DFT results

1. Sr2InSbO6 (P4/mmm), on the lattice of Ba2InSbO6: DFT-PBEsol elastic modulus C44 11.20 GPa, polycrystalline Poisson's ratio ν (Hill average) 0.349
2. trigonal Ga2AlP2As (P3m1, No. 156): PET-OMat-S (machine-learned potential) elastic modulus C44 39.89 GPa, polycrystalline Poisson's ratio ν (Hill average) 0.240, theoretical Vickers hardness (H_v, empirical model) 6.806 GPa, longitudinal sound velocity v_l (polycrystalline) 5.845 km/s, shear sound speed (polycrystalline) 3.419 km/s, elastic Debye temperature θ_D 404.3 K
3. trigonal ordered Mg0.4Cd0.4Hg0.2Se (P3m1, No. 156): PET-MAD-S 1.6 (machine-learned potential) elastic modulus C44 14.58 GPa
4. cubic VRuSi (F-43m, No. 216): DFT (LDA) elastic modulus C44 38.95 GPa, polycrystalline Poisson's ratio ν (Hill average) 0.416, longitudinal sound velocity v_l (polycrystalline) 6.085 km/s, shear sound speed (polycrystalline) 2.306 km/s, elastic Debye temperature θ_D 316.5 K